Calculated properties

[r2SCAN] monoclinic Cs2Cu2HfS4 (C2/m): effective electron mass in the b direction = 0.25 mₑ, me* at 2° from c = 0.93 mₑ, electron effective mass m* along a direction tilted 2° from the reciprocal axis a* = 3.0 mₑ
[r2SCAN] monoclinic Na3InAs2 (P21/c): effective mass of electrons at an angle of 7° to [10−1] = 0.10 mₑ, effective electron mass in the b direction = 0.11 mₑ, electron effective mass m* along a direction tilted 23° from the reciprocal axis a* = 0.12 mₑ
[r2SCAN+U+rVV10] monoclinic (NH4)2Mn3(P2O7)2·2H2O (P21/c): effective mass of electrons at an angle of 19° to [10−1] = 0.48 mₑ, effective electron mass in the b direction = 0.49 mₑ, effective mass of electrons at an angle of 18° to [101] = 0.50 mₑ
[r2SCAN+U] rhombohedral Cd2Ga3CrO8 (R-3m): effective mass of electrons in the (001) plane = 0.29 mₑ, effective electron mass in the c direction = 0.28 mₑ
[r2SCAN+rVV10] monoclinic K2PuBr2Cl4 (C2/m): electron mass parallel to the a-axis = 12 mₑ, effective electron mass in the b direction = 33 mₑ
[r2SCAN] rhombohedral Na3MoO3F3 (R3): effective mass of electrons in the (001) plane = 3.0 mₑ, effective electron mass in the c direction = 5.6 mₑ
[r2SCAN+rVV10] triclinic C11H9FN2O5 (P-1): effective mass of electrons at an angle of 3° to [01−1] = 2.3 mₑ, effective mass of electrons at an angle of 9° to [011] = 10 mₑ, electron effective mass m* along a direction tilted 2° from the reciprocal axis a* = 39 mₑ
[r2SCAN] rhombohedral AlRhF6 (R-3): effective mass of electrons in the (001) plane = 8.8 mₑ, effective electron mass in the c direction = 4.0 mₑ
[r2SCAN+rVV10] monoclinic Ba2VS4 (P21/m): effective electron mass in the b direction = 2.7 mₑ, effective mass mn* for electrons 13° away from the a axis = 2.8 mₑ, electron mass 13° off the ab-plane normal = 11 mₑ
[r2SCAN] FeAsTe (P21/c): me* at 5° from c = 1.2 mₑ, effective electron mass in the b direction = 2.3 mₑ, electron effective mass m* along a direction tilted 5° from the reciprocal axis a* = 2.6 mₑ
[r2SCAN+rVV10] monoclinic CsGeClF2 (P21/m): electron mass parallel to the a-axis = 1.2 mₑ, effective electron mass in the b direction = 1.4 mₑ
[r2SCAN] rhombohedral KTe3O6F (R-3): effective mass of electrons in the (001) plane = 1.1 mₑ, effective electron mass in the c direction = 2.0 mₑ
[r2SCAN+rVV10] triclinic C12H22O4Pb (P-1): effective mass mn* for electrons 16° away from the a axis = 1.6 mₑ, conduction-band effective mass at 17° to the b direction = 3.1 mₑ
[r2SCAN+rVV10] monoclinic C16H19FO (P21): electron mass parallel to the a-axis = 5.0 mₑ, effective electron mass in the b direction = 5.2 mₑ
[r2SCAN+U+rVV10] monoclinic Tl2V3Br8 (C2/m): effective electron mass in the b direction = 2.1 mₑ, effective mass of electrons at an angle of 25° to [10−1] = 3.1 mₑ, effective mass of electrons at an angle of 20° to [101] = 4.7 mₑ
[r2SCAN+rVV10] monoclinic NaSb (P21/c): electron effective mass m* along a direction tilted 13° from the reciprocal axis a* = 0.28 mₑ, effective electron mass in the b direction = 0.43 mₑ, me* at 13° from c = 0.46 mₑ
[r2SCAN+U] trigonal CrNpMoO6 (P-31c): effective mass of electrons in the (001) plane = 8.2 mₑ, effective electron mass in the c direction = 8.5 mₑ
[r2SCAN+U] triclinic Li8Mn2Pa2O11 (P1): electron effective mass m* along a direction tilted 16° from the reciprocal axis a* = 2.6 mₑ, conduction-band effective mass at 14° to the b direction = 4.7 mₑ, electron mass 9° off the ab-plane normal = 16 mₑ
[r2SCAN] trigonal PaNpVO6 (P-31c): effective mass of electrons in the (001) plane = 2.9 mₑ, effective electron mass in the c direction = 2.7 mₑ
[r2SCAN+rVV10] orthorhombic Cs2Mg3GeAs4 (C222): electron mass parallel to the a-axis = 0.31 mₑ, effective electron mass in the c direction = 0.34 mₑ, effective electron mass in the b direction = 3.0 mₑ
[r2SCAN+rVV10] orthorhombic Fr2TiS3 (Cmcm): effective electron mass in the c direction = 0.40 mₑ, effective electron mass in the b direction = 15 mₑ, electron mass parallel to the a-axis = 37 mₑ
[r2SCAN+rVV10] LaAuS2 (Pnnm): effective electron mass in the b direction = 0.30 mₑ, effective electron mass in the c direction = 0.49 mₑ, electron mass parallel to the a-axis = 0.54 mₑ
[r2SCAN] monoclinic AgP3O8 (C2/m): effective mass of electrons at an angle of 9° to [10−1] = 0.46 mₑ, effective electron mass in the b direction = 0.57 mₑ, effective mass of electrons at an angle of 10° to [101] = 0.70 mₑ
[r2SCAN+rVV10] C22H34Cu2I2O4S4 (C2/m): me* at 5° from c = 2.3 mₑ, electron effective mass m* along a direction tilted 5° from the reciprocal axis a* = 30 mₑ